First-principles data

With r²SCAN+rVV10, we obtain for the reaction Si-CH3 + NH3 → Si-NH2 + CH4 of one molecule with one Si-CH3 bond in hydrogenated amorphous silicon carbonitride (SiCN:H) with 39% H (modelled as Si36N22C28H54) (at one 1.87 Å bond picked for a low transition state, with the attacked Si bonded to 2 N and 2 C, and the leaving C to 3 H and 1 Si at angles of 109°, 110° and 114° to the bond, at the transition state) (remark: the glass is a bond-switching model) a Bader charge of the attacked Si of 2.88 e, a Bader charge of the leaving C of -0.47 e, a Bader charge of the molecule's N of -1.52 e and a Bader charge of the transferred H of 0.49 e. With r²SCAN+rVV10, we obtain for the reaction Si-CH3 + HBr → Si-Br + CH4 of one molecule with one Si-CH3 bond in methyl-terminated OSG (SiCOH) with Me/Si ≈ 0.67 (Si27C18O45H54 cell) (initial state with the molecule beside one typical 1.85 Å bond, which joins the target Si (neighbors: 3 O, 1 C) to the leaving C (neighbors: 3 H, 1 Si, angles to this bond 108°, 112° and 113°)) (remark: the glass is a bond-switching model) a Bader charge of the attacked Si of 3.15 e, a Bader charge of the leaving C of -0.78 e, a Bader charge of the molecule's Br of -0.23 e and a Bader charge of the transferred H of 0.22 e. Calculations on the reaction Si-F + HBr → Si-Br + HF of one molecule with one Si-F bond in 7 at.% F-doped silica glass (SiOF) modeled as Si36F8O68 (at one 1.58 Å bond picked for a low product, with the attacked Si bonded to 1 F and 3 O, and the leaving F to 1 Si, with the molecule beside it, before it reacts) with r²SCAN+rVV10 (remark: the glass is a bond-switching model) yield a Bader charge of the attacked Si of 3.28 e, a Bader charge of the leaving F of -0.84 e, a Bader charge of the molecule's Br of -0.15 e and a Bader charge of the transferred H of 0.17 e.